DFT results

| Crystal | Symmetry | Case | Theory | Remark | Result |
|---|---|---|---|---|---|
| boron nitride (BN) | F-43m, cubic | boron interstitial (B<sub>i</sub>), M<sub>tot</sub> = 1 μ_B at q = 0, M<sub>tot</sub> = 0 μ_B at q = -1 | HISS | - | configuration-coordinate difference ΔQ between the q = 0 and q = -1 equilibrium geometries 0.44 amu^½ Å; largest single-atom relaxation between charge states 0 and -1 0.05 Å |
| 4H-silicon carbide | - | carbon-site sulfur paired with silicon-site germanium (S<sub>C</sub>–Ge<sub>Si</sub>), C(h) and Si(h) sites, M = 1 μB (q = +1) and 0 μB (q = 0) | DFT-HSE06 | the pair isn't bound at some charges | configuration-coordinate difference ΔQ between the q = +1 and q = 0 equilibrium geometries 1.22 amu^½ Å; largest single-atom relaxation between charge states +1 and 0 0.18 Å |
| hafnium oxide (HfO<sub>2</sub>) | Pca2<sub>1</sub>, orthorhombic | hafnium-site magnesium (Mg<sub>Hf</sub>), M<sub>tot</sub> = 1 μ_B at q = -1, M<sub>tot</sub> = 0 μ_B at q = -2 | DFT-HSE06 | one charge is never the lowest (negative U) | configuration-coordinate difference ΔQ between the q = -1 and q = -2 equilibrium geometries 3.06 amu^½ Å; largest single-atom relaxation between charge states -1 and -2 0.16 Å |
| wurtzite AlN | P63mc | As on Al's site, net spin 1 μB at charge -1 and 0 μB at charge -2 | DFT-r2SCAN | one charge is never the lowest (negative U) | configuration-coordinate difference ΔQ between the q = -1 and q = -2 equilibrium geometries 1.82 amu^½ Å; largest single-atom relaxation between charge states -1 and -2 0.22 Å |